delta-vanadium(III) nitride, dilute Ca<sub>V</sub> center by DFT-r2SCAN -> heat of solution at saturation 1.62 eV, change of volume 7.7 Å³ per solute atom